tetragonal Hf3TaC2N2 (space group P4/mmm)
functional: PBEsol
calculated bandgap: 0.00 eV

27R-SiC (space group R3m), +0.8% biaxial strain in the (0001) plane
functional: HSE06
calculated bandgap: 2.89 eV
experiment: unstrained SiC (6H, P63mc): band gap = 2.86 eV (298 K, indirect)